Simulation summary

- C15 CaIr2 (Fd-3m): WC N(E) within ~0.2 eV of E_F 1.007 states/eV per atom
- PdNi3SiGe3 (Pm): PBEsol N(E) within ~0.2 eV of E_F 0.284 states/eV per atom
- BaLaFe2O6 (R32): PBEsol+U N(E) within ~0.2 eV of E_F 0.106 states/eV per atom, DOS spin polarization near E_F 99.69 %, largest single-site spin moment (m_max) 3.653 μ_B
- Mn₃Fe₃SnGe (P6̄m2): PBEsol N(E) within ~0.2 eV of E_F 0.810 states/eV per atom, DOS spin polarization near E_F 24.34 %, largest single-site spin moment (m_max) 1.766 μ_B
- Mn₂Pd₃Ag₃ (I4mm), +0.75% strain applied along the [001] axis: PBE N(E) within ~0.2 eV of E_F 0.341 states/eV per atom, DOS spin polarization near E_F -7.94 %, largest single-site spin moment (m_max) 4.016 μ_B, strain energy E_s 0.160 meV per atom, σ_uniaxial (tensile > 0) 0.646 GPa
- Mg₆GaSn (P4/mmm): PBE N(E) within ~0.2 eV of E_F 0.423 states/eV per atom
- Cu₃Co₃Ni₄ (P4mm): LDA N(E) within ~0.2 eV of E_F 1.007 states/eV per atom, DOS spin polarization near E_F -55.35 %, largest single-site spin moment (m_max) 1.665 μ_B
- WTiO₄ (Cmmm), +3% strain applied along the [010] axis: r2SCAN N(E) within ~0.2 eV of E_F 0.569 states/eV per atom
- CsRb (P4/mmm), under biaxial strain of -3.6% in the (001) plane, other dimensions fixed: PBE N(E) within ~0.2 eV of E_F 0.997 states/eV per atom, Fermi-surface average of v_F 4.576 10⁵ m/s
- alpha-scandium: r2SCAN N(E) within ~0.2 eV of E_F 1.927 states/eV per atom, Fermi-surface average of v_F 2.372 10⁵ m/s
- VTaC2 (R-3m), +1% biaxial strain in the (0001) plane, other dimensions held: PBE N(E) within ~0.2 eV of E_F 0.438 states/eV per atom, Fermi-surface average of v_F 4.676 10⁵ m/s, strain energy E_s 4.524 meV per atom, ⟨σ_∥⟩ (tension positive) 7.166 GPa
- RuCuAl4 (I422), +1% uniaxial strain along [110], other dimensions held: PBE N(E) within ~0.2 eV of E_F 0.514 states/eV per atom, strain energy E_s 0.881 meV per atom, σ_uniaxial (tensile > 0) 1.901 GPa